Computed values

At the r²SCAN level, CsCaCuF6 (space group Imma, No. 74) shows an avg. Bader charge (Cs) of 0.94 e, an avg. Bader charge (Ca) of 1.69 e, an avg. Bader charge (Cu) of 1.76 e and an avg. Bader charge (F) of -0.73 e. According to r²SCAN, Sc3Ni2 (space group R-3, No. 148) has an avg. Bader charge (Sc) of 1.33 e and an avg. Bader charge (Ni) of -1.99 e. According to r²SCAN, Cu2PdSnSe4 (space group I-42m, No. 121) has an avg. Bader charge (Cu) of 0.45 e, an avg. Bader charge (Pd) of 0.12 e, an avg. Bader charge (Sn) of 1.14 e and an avg. Bader charge (Se) of -0.54 e. According to r2SCAN+rVV10, Cs3IrBr7 (space group P4/mbm, No. 127) has an avg. Bader charge (Cs) of 0.85 e, an avg. Bader charge (Ir) of 0.86 e and an avg. Bader charge (Br) of -0.49 e. According to r²SCAN, La3Ir3Ga2 (space group Cmcm) has an avg. Bader charge (La) of 1.39 e, an avg. Bader charge (Ir) of -1.56 e and an avg. Bader charge (Ga) of 0.25 e. According to r²SCAN, CaAu2ZnGa (space group I-4m2, No. 119) has an avg. Bader charge (Ca) of 1.47 e, an avg. Bader charge (Au) of -1.13 e, an avg. Bader charge (Zn) of 0.37 e and an avg. Bader charge (Ga) of 0.42 e. At the r²SCAN level, LiAgCu2O2 (space group Ibam, No. 72) shows an avg. Bader charge (Li) of 0.90 e, an avg. Bader charge (Ag) of 0.38 e, an avg. Bader charge (Cu) of 0.56 e and an avg. Bader charge (O) of -1.20 e. According to r2SCAN+U, 1212-type TlSr2YCu2O7 has an avg. Bader charge (Tl) of 1.37 e, an avg. Bader charge (Sr) of 1.61 e, an avg. Bader charge (Y) of 2.23 e, an avg. Bader charge (Cu) of 1.11 e and an avg. Bader charge (O) of -1.29 e. At the r²SCAN level, Y7Pd2S2 (space group Imm2, No. 44) shows an avg. Bader charge (Y) of 1.33 e, an avg. Bader charge (Pd) of -2.79 e and an avg. Bader charge (S) of -1.69 e. According to r²SCAN, Y3AuO6 (space group P-1, No. 2) has an avg. Bader charge (Y) of 2.24 e, an avg. Bader charge (Au) of 1.12 e and an avg. Bader charge (O) of -1.30 e. According to r2SCAN+rVV10, NH4Au(SCN)2 (space group C2/c, No. 15) has an avg. Bader charge (Au) of 0.17 e, an avg. Bader charge (C) of 0.60 e, an avg. Bader charge (N) of -1.29 e, an avg. Bader charge (H) of 0.50 e and an avg. Bader charge (S) of 0.27 e. At the r²SCAN level, Ca3ZnGe3 (space group C2/m, No. 12) shows an avg. Bader charge (Ca) of 1.35 e, an avg. Bader charge (Zn) of -0.14 e and an avg. Bader charge (Ge) of -1.30 e.